Computed values

Q: What does HSE06 on r²SCAN geometries give for an O atom (neighbours Zn at 1.92 Å (which has 4 O), In at 2.16 Å (5 O), In at 2.38 Å (4 O), In at 2.41 Å (6 O); 2.63 Å from the defect) at an O vacancy holding one H (charge 0; as H on metal; the missing O was bonded to 2 In and 2 Zn; nearest metals In at 2.1 Å, Zn at 2.4 Å, In at 2.4 Å, Zn at 2.6 Å and Ga at 4.1 Å) in amorphous InGaZnO4 of low density (5.24 g/cm³) (remark: a learned potential made the glass; this form is never the stable one in HSE06)?
A: The net s spin on the atom (in its PAW sphere) is 0.006 electrons and the net p spin on the atom (in its PAW sphere) is 0.060 electrons.